Co1 In1 Pd1 Sc1 [F-43m, cubic] by r2SCAN+SOC => magnetic moment 0.29 μ_B/atom